Within DFT-PBEsol, neutral platinum on the aluminum site (5-fold site) in Al6PtSr [P4/mmm, #123] (32-atom cell, μi = μi(pure element)) (remark: doubtful) is found to have a formation energy E_f of -2.2 eV.

A neutral scandium vacancy defect in CuScY [P31m, #157] (27-atom cell, μi = μi(pure element)) was studied in PET-MAD-S 1.6 (machine-learned potential), where its formation energy E_f equals 1.3 eV.